formula  symmetry  system  method  local spin population from Voronoi analysis [electrons]  atomic s spin population ρs (PAW sphere) [electrons]  spin-up minus spin-down p occupation in the atom's PAW sphere [electrons]  d-orbital spin population in the atom's PAW sphere [electrons]
diamond cubic elemental silicon  Fd-3m  (H_{i} + C_{i}) complex, charge 0, spin 1/2, about C1 symmetry, nucleus: Si with 1 C at 1.91 Å and 3 Si at 2.32 to 2.44 Å, 2.77 Å from the atom with the most spin  HSE06  0.022  0.004  -0.002  0.005